Simulation summary

Crystal, Symmetry, Case, Theory, Remark, Surface energy per unit area [J m⁻²]
Al3As4Ga2Sb, R3m, "(11-20) facet, slab thickness = 8.2 Å", DFT-PBE, -, 0.6
PtCuSn2, P-3m1, "(10-10) surface, 10.6 Å film", PET-OMAD-S (machine-learned potential), -, 0.9
CaIn2P2, P63/mmc, "(11-20) surface, 8.0 Å film", r2SCAN+D4, doubtful: it includes the strain energy of another functional's geometry, 1.0
MoSi4W, Cmme, "(110) facet, slab thickness = 7.9 Å", DFT-PBE, -, 2.4
Sn5S2Se3, R-3m, "(11-20) surface, 4.2 Å film", SevenNet-0 (machine-learned potential), -, 0.1
CuHf2Pt, P4/mmm, "(110) facet, slab thickness = 4.7 Å", MACE-MPA-0 (machine-learned potential), -, 1.4
InSe2Ta, P-6m2, "(11-20) facet, slab thickness = 5.1 Å", DFT-PBE, doubtful: it includes the strain energy of another functional's geometry, 0.8
ZrTiS4, P21/m, "(010) surface, 3.7 Å film", DFT-PBE, doubtful: it includes the strain energy of another functional's geometry, 0.2
Ga2La, P6/mmm, "(10-11) facet, slab thickness = 5.7 Å", PET-OMat-S (machine-learned potential), -, 0.8
cesium hexafluorosilicate, Fm-3m, "(110) facet, slab thickness = 6.3 Å", PET-OMAD-S (machine-learned potential), -, 0.1
zinc-blende GaSb, F-43m, "(110) surface, 4.4 Å film", DFT-PBE, -, 0.4
MgO2Zn, P3m1, "(11-20) facet, slab thickness = 6.6 Å", DFT (LDA), doubtful: it includes the strain energy of another functional's geometry, 1.3